{"compound": "α-sodium monouranate", "system": "Ca on the Na site (CaNa), 1 in 8", "method": "GGA-PBEsol", "net spin magnetic moment per cell [μB]": 1, "largest local spin magnetic moment μ_spin [μB]": 0.215}
{"compound": "MnZnF4", "space_group": "Pnc2", "system": "neutral F vacancy (next to 1 Mn and 2 Zn), 24-atom cell", "method": "DFT-LDA", "remark": "not the ground state", "net spin magnetic moment per cell [μB]": 19.05, "largest local spin magnetic moment μ_spin [μB]": 4.850}